Simulation summary

[mBEEF] LaPd2GeSb(110) slab [P4/nmm], 8.9 Å film (remark: doubtful: it includes the strain energy of another functional's geometry): surface energy = 1.04 J/m²
[r²SCAN+D3(BJ)] BaIrAlO6 [P312], (11-20) surface, 10.1 Å film: surface energy = 0.86 J/m²
[MACE-MPA-0 (machine-learned potential)] MnCo4Ga5 [P4/mmm], (110) surface, 7.9 Å film: surface energy = 1.43 J/m²
[rVV10] NbRuRhAl [P4mm], (110) surface, 8.5 Å film (remark: doubtful: it includes the strain energy of another functional's geometry): surface energy = 2.19 J/m²
[HSE06] Mn2FeAl3(101) slab [P4/mmm], 5.4 Å film (remark: doubtful: it includes the strain energy of another functional's geometry): surface energy = 1.04 J/m²
[PET-MAD-S 1.6 (machine-learned potential)] Ti8C3N2(110) slab [C2/m], 10.2 Å film: surface energy = 2.54 J/m²
[SCAN+rVV10] KNaCu2Te2(11-20) slab [P-3m1], 8.8 Å film (remark: doubtful: it includes the strain energy of another functional's geometry): surface energy = 0.51 J/m²
[HSE06] RuCu5 [C2/m], (100) surface, 11.5 Å film (remark: doubtful: it includes the strain energy of another functional's geometry): surface energy = 1.51 J/m²
[optB88-vdW] Zr4IrPt(101) slab [P4/mcc], 6.3 Å film (remark: doubtful: it includes the strain energy of another functional's geometry): surface energy = 2.02 J/m²
[MACE-MPA-0 (machine-learned potential)] CaAuAs(11-20) slab [P-6m2], 15.2 Å film: surface energy = 0.80 J/m²
[PBEsol+D3] Ga2BN2P(100) slab [Imm2], 9.6 Å film (remark: doubtful: it includes the strain energy of another functional's geometry): surface energy = 1.56 J/m²
[PET-OMat-S (machine-learned potential)] Hf5Ru4In [P4/mmm], (101) surface, 9.4 Å film: surface energy = 2.14 J/m²
[LDA] AgIBr2(100) slab [C2/m], 11.0 Å film (remark: doubtful: it includes the strain energy of another functional's geometry): surface energy = 0.17 J/m²
[LDA] NbAu2(001) slab [Cmcm], 4.8 Å film (remark: doubtful: it includes the strain energy of another functional's geometry): surface energy = 1.52 J/m²
[PBEsol] Nb2Ru3In(110) slab [P4/mmm], 4.5 Å film: surface energy = 1.97 J/m²
[SevenNet-0 (machine-learned potential)] HfCuGeSi [P4/nmm], (100) surface, 11.1 Å film: surface energy = 1.42 J/m²
[PBEsol] wurtzite-stannite Li2CdGeS4(110) slab, 10.2 Å film: surface energy = 0.32 J/m²
[r²SCAN+SOC] Ga5N2P2As(100) slab [Imm2], 7.3 Å film (remark: doubtful: it includes the strain energy of another functional's geometry): surface energy = 0.85 J/m²
[r²SCAN] La2Ag2SiSn(11-20) slab [P3m1], 9.3 Å film (remark: doubtful: it includes the strain energy of another functional's geometry): surface energy = 1.12 J/m²
[HSE06] La2NiGaSi2(100) slab [Imm2], 6.2 Å film (remark: doubtful: it includes the strain energy of another functional's geometry): surface energy = 1.42 J/m²
[PBEsol] HfFeRhAl(110) slab [F-43m], 4.3 Å film: surface energy = 2.22 J/m²
[r²SCAN] Cd4S3Te(11-20) slab [R3m], 8.5 Å film: surface energy = 0.32 J/m²
[r²SCAN+D3(BJ)-ATM] K2VBr6(001) slab [C2/m], 5.9 Å film: surface energy = 0.14 J/m²
[LDA] VMo3(010) slab [Immm], 6.5 Å film (remark: doubtful: it includes the strain energy of another functional's geometry): surface energy = 3.50 J/m²